DFT results

Task: estimate the r²SCAN result for zirconium nickel oxide (Zr3NiO) (#63).
Answer: maximum first-shell Zr–neighbour separation r_max 2.312 Å

Q: What does r²SCAN give for Zr2Te (Cmcm) (+1.5% biaxial strain in the (010) plane)?
A: The maximum first-shell Zr–neighbour separation r_max is 3.241 Å and the ε⊥ (normal to the (010) plane) is -1.124 %.

Q: What does r2SCAN+D3(BJ) give for Hf4ZrTiS2Se10 (#1) ((001)-plane biaxial strain: +1%)?
A: The maximum first-shell Zr–neighbour separation r_max is 2.693 Å and the ε⊥ (normal to the (001) plane) is -0.470 %.

Q: What does r²SCAN give for HfZr7 (Immm) (-1.2% biaxial strain in the (100) plane)?
A: The maximum first-shell Zr–neighbour separation r_max is 3.320 Å and the ε⊥ (normal to the (100) plane) is 0.594 %.

Q: What does r²SCAN give for titanium zirconium nitride (TiZrN2) (#12) (uniaxial strain ε = +1.6% along [010])?
A: The maximum first-shell Zr–neighbour separation r_max is 2.299 Å and the ⟨ε⊥⟩ is -0.397 %.

Task: estimate the r²SCAN result for ZrNb2Pt (Ama2) (at 1.5 GPa).
Answer: maximum first-shell Zr–neighbour separation r_max 3.241 Å and (V − V0)/V0 -0.767 %

Q: What does r²SCAN give for Pb3ZrTiRuO9 (#38) ((100)-plane biaxial strain: +1.2%)?
A: The maximum first-shell Zr–neighbour separation r_max is 2.237 Å and the ε⊥ (normal to the (100) plane) is -0.849 %.

Q: What does r²SCAN give for the Zr-Co-Cu compound Zr8Co3Cu (#21) ((010)-plane biaxial strain: +1%)?
A: The maximum first-shell Zr–neighbour separation r_max is 3.517 Å and the ε⊥ (normal to the (010) plane) is -1.256 %.

Q: What does r²SCAN give for hafnium zirconium titanium oxide (HfZrTi2O8) (#8) ((001)-plane biaxial strain: -1.6%)?
A: The maximum first-shell Zr–neighbour separation r_max is 2.148 Å and the ε⊥ (normal to the (001) plane) is 1.710 %.

Q: What does r²SCAN give for Zr4Ti2BSb2 (Amm2) (+1% biaxial strain in the (100) plane)?
A: The maximum first-shell Zr–neighbour separation r_max is 3.109 Å and the ε⊥ (normal to the (100) plane) is -0.942 %.

Q: What does r²SCAN give for zirconium cobalt nitride (Zr8Co2N) (#12) (uniaxial strain ε = +1.2% along [010])?
A: The maximum first-shell Zr–neighbour separation r_max is 2.608 Å and the ⟨ε⊥⟩ is -0.360 %.